Simulation summary

1. diamond cubic Si, (Ge$_\text{Si}$–v$_\text{Si}$) defect complex, in its lowest form at each charge: hybrid DFT (HSE06) (remark: the spin is unsure; a charge isn't stable at this strain) (0/-1) transition level above the valence band maximum under -2% biaxial (001) in-plane strain, for the lowest-energy orientation 0.921 eV